DFT results

| crystal | system | functional | remark | total spin population on the Be atoms [electrons] | total spin population on the C atoms [electrons] |
|---|---|---|---|---|---|
| diamond (C) | beryllium substitutional neighboring a carbon interstitial, charge state -1, total spin 1/2, approximate point group C1 | r2SCAN on HSE06 geometries | this charge is never the stable one | 0.01 | 0.99 |